formula & symmetry & case & functional & remark & result \\
\hline
sublimation 1/2 In2(CH2SiMe3)4(OiPr)2(s) → InC11H29OSi2(g) (CH2SiMe3 has SMILES C[Si](C)(C)[CH2-]) & - & molecular crystal, sp. gr. P-1, Z(primitive) = 2 & r2SCAN-D4//rev-vdW-DF2 & the same calculation in rev-vdW-DF2 missed its lab check on differences between like compounds & static sublimation energy (no vibrations) 176.4 kJ/mol; sublimation enthalpy at 298 K (estimated as the static energy minus 2RT) 171.5 kJ/mol \\
SiI3OH(ads) → SiI3(ads) + OH(ads) on Si-terminated t-WSi2(112) & - & - & optB88-vdW//rev-vdW-DF2 & the same calculation in rev-vdW-DF2 missed its lab check; a lower path, on which other bonds change too, may exist; only an estimate, as no saddle converged; further bonds break past the saddle & activation barrier from the adsorbed reactant 0.31 eV; energy of the transition state relative to the gas-phase reactant -0.59 eV \\
glassy Ga2O3 & - & O atom (bonded to 3 Ga; 3.70 Å from the defect) at interstitial H (charge +1; as a hydroxyl; nearest metals Ga at 2.4 Å, Ga at 2.5 Å, Ga at 2.8 Å, Ga at 3.3 Å and Ga at 3.3 Å) & r²SCAN & such values missed their lab check; a learned potential made the glass; includes a lasting rearrangement of the glass & quadrupole coupling C_Q of ¹⁷O 5.04 MHz; field-gradient asymmetry η 0.50 \\
cubic CeO2 & - & chromium in an interstitial position & r²SCAN & - & distance from the Cr atom to its nearest neighbour, O (charge +6) 1.66 Å; distance from the Cr atom to its nearest neighbour, O (charge +5) 1.73 Å; distance from the Cr atom to its nearest neighbour, O (charge +4) 1.83 Å; distance from the Cr atom to its nearest neighbour, O (charge +3) 1.98 Å; distance from the Cr atom to its nearest neighbour, O (charge +2) 2.17 Å \\
Si & - & substitutional selenium dopant paired with nitrogen in an interstitial position, charge +1, Cs symmetry, local vibrational mode: the 2nd highest of 3 & HSE06 at r2SCAN's lattice & - & harmonic wavenumber (64-site cell, one k-point) 701 cm-1 \\
transition state in the aqueous oxidation of the Si-H bond of Si(SiH3)3-H (a cluster model of silicon) by H2O2 with HF & - & 3 further explicit waters, etchant at 1 mol/L, its parts already together, one-step oxidation; at this point: Si-O forms, H-O forms, Si-H breaks, O-O breaks and 4 H transfers & ωB97M-V/SMD//B3LYP-D4 & probably too high, as this functional overestimates saddles with a long O-O bond & Si-H Wiberg bond order (bond to the leaving group) 0.61; intrinsic atomic orbital charge on the central Si 0.04 e; intrinsic atomic orbital charge on the leaving H 0.02 e; Si-O Wiberg bond order (forming bond) 0.13 \\
InGaZnO4 & P2/m & antisite zinc on the gallium sublattice paired with antisite zinc on the gallium sublattice, Ga and Zn ordered in rows, charge +1, spin 3/2, about Cs symmetry, nucleus: Zn with 4 O at 1.95 to 2.00 Å, part of the defect, 2.52 Å from the atom with the most spin & DD-PBE0 on HSE06 geometries & the isotropic part lacks core polarization & isotropic ⁶⁷Zn hyperfine coupling a -7.73 MHz; axial ⁶⁷Zn hyperfine coupling b (A∥ = a + 2b) 0.64 MHz \\
unimolecular gas-phase decomposition of Hf(SH)4 to Hf(SH)3 + SH & - & - & CCSD(T)//ωB97X-D3(BJ) & not checked against measurements & bond dissociation energy at 0 K 4.12 eV \\
dissociation of adsorbed MoO2(C2H5)Br into adsorbed MoO2(C2H4)Br and H on Mo(110) & - & - & r2SCAN+rVV10//rev-vdW-DF2 & this method puts whole depositions too far uphill & reaction energy (each species adsorbed separately) -0.68 eV \\
Y vacancy on Al/Y-terminated D019 Al3Y(10-10) & - & bulk-truncated surface, most stable termination & PBEsol + transition-state theory with r2SCAN vibrations & the same calculation in r2SCAN missed its lab check on pure metals' adatoms; a lower path may exist & log10 of the defect's own diffusion coefficient in cm²/s at 300 °C (along [001]) -20.3; log10 of the surface mass-transport diffusivity δD in cm³/s at 100 °C (along [001], stoichiometric crystal) -49.4; log10 of the surface mass-transport diffusivity δD in cm³/s at 300 °C (along [001], stoichiometric crystal) -34.7; log10 of the surface mass-transport diffusivity δD in cm³/s at 400 °C (along [001], stoichiometric crystal) -30.7 \\
reaction Ru(tmm)(CO)3* → Ru(CO)3* + tmm* on Ru(0001) precovered with 7.5 H per nm² & - & 1.59 nm² cell, tmm: trimethylenemethane & RPBE//rev-vdW-DF2 & DFT didn't follow the whole path & energy of the transition state relative to the gas-phase reactant -0.13 eV \\
silicon dangling bond back-bonded to three silicon atoms near the interface of Si2N2O with Si(001) & - & 1.0 Å into the Si from interface 2, total charge 0, reaction: Si-H → H in one of that atom's back bonds & RPBE + transition-state theory with a kT/h prefactor & one path at one site in one model; the same calculation in HSE06 missed its lab check & log10 of the zero-point-corrected forward rate per second (at 125 °C) -5.8; log10 of the zero-point-corrected forward rate per second (at 400 °C) 2.1; log10 of the zero-point-corrected reverse rate per second (at 125 °C) 10.6; log10 of the zero-point-corrected reverse rate per second (at 400 °C) 11.8 \\